First-principles data

| crystal | space group | system | method | result |
|---|---|---|---|---|
| wurtzite gallium monoarsenide | P63mc | biaxially strained by -3% in the (0001) plane | PBE | strain perpendicular to the (0001) plane 1.123 % |
| TiNbRu2 | Pmma | -1% biaxial strain in the (001) plane | PBE | volume 15.1 Å^3/atom |